orthorhombic Fe4Co6MnNi5 (space group Fmmm) / PBE (remark: doubtful: the cell and its end members may not have kept one structure) / alloy formation enthalpy from the Pmmm parent compounds Fe2Co3Ni3 and Fe2Co3Mn3 27.59 meV per atom